Simulation summary

We ran ωB97M-V/SMD//B3LYP-D4 on the aqueous etch step in which acetic acid breaks the Si-O bond of the SiO2 model cluster Si(OH)3-OSi(OH)3 (3 extra explicit H2O, [etchant] = 1 M, associative pathway) (remark: this method missed its lab check) and found that its Gibbs energy of the product complex relative to the separated reactants (25 °C) is 41.3 kJ/mol.

We ran ωB97M-V/SMD//B3LYP-D4 on the wet-etch step in which H3PO4 in water breaks the Ga-P bond of the GaP cluster model GaCl2(H2O)-PH2 (3 additional explicit water molecules, 1 M etchant, pathway in which the metal first binds the incoming group) (remark: this method missed its lab check; includes the metal's uptake of water; the metal may hold too few waters) and found that its Gibbs energy of the product complex relative to the separated reactants (25 °C) is -18.1 kJ/mol.

We ran LC-ωPBE-D3(BJ)/SMD//B3LYP-D4 on Ge–O bond breaking by H3PO4(aq) in the oxide of SiGe modeled as a Ge(OH)3-OSi(OH)3 cluster (3 extra explicit H2O, [etchant] = 1 M, associative pathway) (remark: this method missed its lab check) and found that its Gibbs energy of the product complex relative to the separated reactants (25 °C) is 12.4 kJ/mol.

We ran ωB97M-V/SMD//B3LYP-D4 on Ti-N bond breaking at the oxidized surface of titanium nitride (modeled by the cluster Ti(OH)3-NHTi(OH)3) by an aqueous Cl⁻ etchant (3 additional explicit water molecules, 1 M etchant, pathway in which the metal first binds the incoming group) (remark: this method missed its lab check; includes the metal's uptake of water; the metal may hold too few waters; forms with a further bridge, which can be much lower, were left out) and found that its Gibbs energy of the product complex relative to the separated reactants (25 °C) is -61.0 kJ/mol.

We ran ωB97M-V/SMD//B3LYP-D4 on the aqueous cleavage of the Sn-O bond of Sn(OH)3-OSn(OH)2CH3 (a cluster model of a tin-oxo resist) by HF with H3O⁺ (3 further explicit waters, etchant at 1 mol/L, its parts already together, a path on which the metal first binds the new group) (remark: this method missed its lab check; includes the metal's uptake of water; the metal may hold too few waters; forms with a further bridge, which can be much lower, were left out) and found that its Gibbs energy of the product complex relative to the separated reactants (25 °C) is -80.8 kJ/mol.

We ran PBE0-D3(BJ)/SMD//B3LYP-D4 on the Zr–O scission reaction between HF and a water-solvated zirconium silicate cluster (Zr(OH)3-OSi(OH)3) (3 additional explicit water molecules, 1 M etchant, pathway in which the metal first binds the incoming group) (remark: this method missed its lab check; includes the metal's uptake of water; the metal may hold too few waters; forms with a further bridge, which can be much lower, were left out) and found that its Gibbs energy of the product complex relative to the separated reactants (25 °C) is -43.8 kJ/mol.

When the aqueous cleavage of the Si-H bond of Si(SiH3)(OH)2-H (a cluster model of silicon) by F⁻ (3 further explicit waters, etchant at 1 mol/L, associative path) is calculated with ωB97M-V/C-PCM//B3LYP-D4 (remark: this method missed its lab check), the Gibbs energy of the product complex relative to the separated reactants (25 °C) is -70.6 kJ/mol.

When the aqueous cleavage of the Si-N bond of Si(NH2)3-NHSi(CH3)3 (a cluster model of SiCN) by F⁻ (3 further explicit waters, etchant at 1 mol/L, associative path) is calculated with ωB97M-V/SMD//B3LYP-D4 (remark: this method missed its lab check), the Gibbs energy of the product complex relative to the separated reactants (25 °C) is 14.7 kJ/mol.